Calculated properties

* zinc blende GeSi, zirconium substitutional on silicon (Zr_Si), ordered model, neutral, Zr relaxed off the site, 1e20 defects/cm³: HSE06 (partly with r²SCAN force constants) + T-matrix and Boltzmann transport (remark: the same calculation in r2SCAN missed its lab check; from a small supercell, whose images affect the defect strongly; the real, disordered material conducts heat much less well) phonon thermal conductivity degradation (T = 300 K) 73 %, excess thermal resistivity at 300 K 20 m K/kW
* amorphous InGaZnO4 surface with OH at an areal density of 6.9 nm⁻², surface O atom (bonded to 2 Ga and Zn, and to In of the adsorbate; 0.5 Å below the adsorbate-free surface's top heavy atom) beside the adsorbed product of the step O-H* + In(acac)3 → O-In(acac)2* + Hacac, coverage 0.86 per nm²: PBEsol ΔSCF on r²SCAN+rVV10 geometries (remark: its lab check passed, but had no case like this; one small patch, and a learned potential made the glass; the surface is metastable, as it has a lower form; the product may have lower forms) O 1s binding energy (referenced to the vacuum level of the adsorbate-free surface, calibrated to one measured line) 535.54 eV, ΔEB(O 1s) relative to the substrate line 0.90 eV
* a single W adatom on Cu(100): transition-state theory on r²SCAN+rVV10 (remark: this method missed its lab check on barriers; functionals disagree on its spin; the prefactor is assumed, and may be tenfold off) exchange rate per path with a surface atom at 25 °C 3.6 s⁻¹, exchange rate per path with a surface atom at 100 °C 860 s⁻¹, exchange rate per path with a surface atom at 250 °C 440000 s⁻¹, exchange rate per path with a surface atom at 400 °C 1.4e+07 s⁻¹
* acid dissociation H3P2O7⁻ ⇌ H2P2O7²⁻ + H⁺ in aqueous solution, ligand, in any protonation state: pyrophosphate: DLPNO-CCSD(T)/CBS//B3LYP-D4 plus ωB97M-V/SMD solvation with no outer waters and a literature proton hydration energy (remark: the same calculation in ωB97M-V/SMD missed its lab check; the method's mean absolute error on like measurements is 3.2 log units) dissociation constant (pKa, 25 °C) 2.6
* aqueous reaction in which water splits the Si-O bond of SiF3-OPO(OH)2 (a molecular model of phosphosilicate glass), 3 further explicit waters, in pure water, associative path: LC-ωPBE-D3(BJ)/SMD//B3LYP-D4 (remark: this method missed its lab check) free energy of activation ΔG_act (25 °C, max. rise from reactants or any prior minimum) 24.1 kJ mol⁻¹, per-bond log10 TST rate (rate in s⁻¹) in water alone at T = 25 °C 8.6
* clean (110) facet of W, reaction HfCp(NMe2)3 → C11H22HfN3* + H* (by C-H scission; HfCp(NMe2)3 = (cyclopentadienyl)tris(dimethylamido)hafnium) at a full inhibitor layer of 3-hexyne (bound by hexyne → C6H9* + ½ H2; 3.4 per nm²), less one molecule per cell,, 1.48 nm² cell, gas at 10 Pa: transition-state theory on rev-vdW-DF2//r²SCAN+rVV10 (remark: not checked against measurements; with estimated vibrations) Arrhenius activation energy of the reaction from the adsorbed state at 250 °C 1.13 eV, log10 of the surface reaction rate constant relative to the adsorbed state, k in s⁻¹, T = 250 °C 2.3, log10 of the reverse rate constant in s⁻¹ at 250 °C 8.2, log10 of the reaction probability per surface collision at 250 °C -11.0
* Mg substituting for Zn at the 180° domain wall on (10-10) in wurtzite ZnO, the zigzag inversion boundary IDB*, charge 0, one defect per 101 Å² of wall, wall moving held flat: r²SCAN on r²SCAN+rVV10 geometries (remark: not checked against measurements) Eb (wall step through the defect, easier direction) 1.492 eV, barrier to the wall stepping through the defect in the less favourable direction 1.505 eV, Ea for domain-wall motion past the defect (overall, easy direction) 1.495 eV, highest overall energy barrier for domain-wall motion past the defect in the harder direction 1.505 eV, DW migration barrier, defect-free, same wall area 1.477 eV
* isolated neutral Ti–Hf diatomic system, lowest electronic state found, spin-unrestricted: scalar-relativistic r²SCAN (remark: spin-contaminated, so the true ground state's may differ) twice the total spin projection (2S_z) at 1.3 Å 0.00, twice the total spin projection (2S_z) at 1.4 Å 0.00, twice the total spin projection (2S_z) at 1.5 Å 0.00, twice the total spin projection (2S_z) at 1.6 Å 0.00
* beta-Si3N4, carbon substitutional on silicon (C_Si), charge -3, spin 1/2, about C1 symmetry, nucleus: Si with 4 N at 1.71 to 1.74 Å, 2.53 Å from the atom with the most spin: PBEsol on HSE06 geometries (remark: this charge is never the stable one) atomic spin population (Voronoi partitioning) 0.024 electrons
* N$_{2}$H$_{4}$* → NH$_{2}$NH* + H* on Mo(110) already carrying 7.1 × 10¹⁴ F adatoms/cm², slab cell with a surface area of 1.12 nm²: RPBE//rev-vdW-DF2 (remark: not checked against measurements; the layer rearranges into a higher form than its reference, and a lower one may exist) energy change of the surface reaction, each species adsorbed on its own -0.50 eV
* gas-phase reaction Mo(NEt2)4 → Mo(NEt2)3 + NEt2: r²SCAN-D4//PBE0-D3(BJ) (remark: not checked against measurements) enthalpy of bond dissociation at 298 K 245.3 kJ mol⁻¹
* NiF2 (110) surface, reaction Ni(acac)2* → Ni vacancy + Ni(acac)2(g) at a top Ni atom (originally bonded to 5 F), 1.20 nm² cell: ωB97M-V//r²SCAN+rVV10 (remark: not checked against measurements; another spin state is close in energy; crowded by its periodic images) E_des(etch product) 4.58 eV
* bare Si(100) in the p(2×2) buckled-dimer reconstruction, Si atom (in SiH3; bonded to 3 H, and to Si of the surface) of reacted SiH3Cl (split into SiH3 (on Si) and Cl (on Si)), coverage 0.85 per nm²: PBEsol ΔSCF on r²SCAN+rVV10 geometries (remark: its lab check passed, but had no case like this; other products may be lower) Si 2p3/2 binding energy (referenced to the vacuum level of the adsorbate-free surface, calibrated to one measured line) 105.11 eV, ΔEB(Si 2p3/2) relative to the substrate line 0.77 eV
* wurtzite AlN with Mg on 16.7% of the cation sites and Ta on 8.33% of the cation sites, (0001) film at -1% biaxial strain, one quasi-random Al36Mg8Ta4N48 cell: r²SCAN (remark: not checked against measurements) ε⊥(0) relative to c at fixed strain 8.36, clamped static relative permittivity along the c axis 10.06
* AuAl [P2_1/m], Al on Au's site paired with one Au vacancy, cell with β = 92°: r²SCAN (remark: this method missed its lab check on diffusion in compounds) defect formation energy (effective), E_f^eff, for the on-stoichiometry crystal at 300 °C 1.45 eV
* anatase TiO2 [I41/amd], Al on Ti's site, charge +1, spin 1, about Cs symmetry, nucleus: Al with 6 O at 1.87 to 2.06 Å, part of the defect, 1.98 Å from the atom with the most spin: r²SCAN on HSE06 geometries (remark: a lower, rearranged state exists; the isotropic part lacks core polarization) ²⁷Al Fermi contact coupling A_iso -15.4 MHz, ²⁷Al anisotropic hyperfine constant b (A∥ = a + 2b) -0.44 MHz
* Gd/Ta co-substituted Pca2₁ ZrO2 (Gd on 12.5% of cation sites, Ta on 12.5% of cation sites), stress-free, one quasi-random Zr24Gd4Ta4O64 cell, single domain, axis 1 the long one and 3 along the polarization as counted from fluorite: LDA (remark: not checked against measurements) e33 -2.09 C/m², e31 -1.43 C/m², e32 -1.72 C/m², e15 -0.18 C/m², e24 0.85 C/m²
* rhombohedral BaTiO3 [R3m], Hf on Ba's site: r²SCAN nearest-neighbour Hf–O distance, charge state +2 2.02 Å, off-center distance of the Hf dopant, charge state +2 0.86 Å
* gaseous Ir(hfac)(CO)2, 10 Pa in 100 Pa of N2, hfac: hexafluoroacetylacetonate: unimolecular rate theory on PBE0-D3(BJ) (remark: the same calculation in ωB97M-V missed its lab check on main-group rates) log10 of an upper bound on the summed rates of all one-step unimolecular decomposition channels in s⁻¹ at 100 °C -22.5, log10 of an upper bound on the summed rates of all one-step unimolecular decomposition channels in s⁻¹ at 200 °C -14.6, log10 of an upper bound on the summed rates of all one-step unimolecular decomposition channels in s⁻¹ at 300 °C -9.0, log10 of an upper bound on the summed rates of all one-step unimolecular decomposition channels in s⁻¹ at 400 °C -4.9, T at which k_uni,max = 0.01 s⁻¹ (upper bound, all one-step unimolecular decomposition channels) 495 °C
* TiC [Fm-3m], dissolved Au, rich limits set by the pure elements or spontaneous vacancies, ignoring other compounds: PBEsol on r²SCAN geometries (remark: not checked against measurements) activation energy for interstitial diffusion at equilibrium under Ti-rich conditions, referenced to the most stable site 7.66 eV, activation energy for interstitial diffusion at equilibrium under C-rich conditions, referenced to the most stable site 7.00 eV
* glassy HfF4, reaction Hf* + 4 F* + CO(g) → Hf vacancy + HfF4(CO)(g) at a top Hf atom (originally bonded to 6 F), 1.39 nm² cell: HSE06-D3(BJ)//r²SCAN+rVV10 (remark: not checked against measurements; one site of one small amorphous model) total reaction energy per atom removed 2.41 eV
* uncovered (0001) face of ruthenium, C atom (bonded to 3 H and C) of intact adsorbed BuSH, coverage 0.99 per nm²: r²SCAN ΔSCF on r²SCAN+rVV10 geometries (remark: not checked against measurements; at best metastable, as a reacted form is lower; the hole is probably overscreened in this small cell) core-level C 1s binding-energy shift (relative to C bonded to 3 H and C in gaseous BuSH, after adding the adsorbate-free surface's work function) -0.82 eV, final-state (screening) part of the C 1s shift (relative to C bonded to 3 H and C in gaseous BuSH, after adding the adsorbate-free surface's work function) -1.62 eV
* a-In–Ga–Zn–O with cation ratio In:Ga:Zn = 2:2:1, In atom (bonded to 6 O; to 5 O without the defect; 2.86 Å from the defect) at interstitial H (charge -1; as a hydroxyl; nearest metals Ga at 2.7 Å, In at 2.7 Å, In at 2.8 Å, In at 2.9 Å and In at 3.1 Å): LAK on r²SCAN geometries (remark: such values missed their lab check, which had only other elements; a learned potential made the glass; metals trap two of the electrons, and in HSE06 such forms are almost never as stable as charge +1) C_Q(¹¹⁵In) -205 MHz
* Ga2O3 in the amorphous phase, Ga atom (bonded to 5 O; 3.72 Å from the defect) at interstitial H (charge -1; as H on metal; nearest metals Ga at 1.6 Å, Ga at 2.1 Å, Ga at 2.8 Å, Ga at 2.8 Å and Ga at 3.5 Å): LAK on r²SCAN geometries (remark: such values missed their lab check; a learned potential made the glass; usually not the lowest form at this charge) quadrupole interaction constant C_Q of the ⁷¹Ga nucleus -8.7 MHz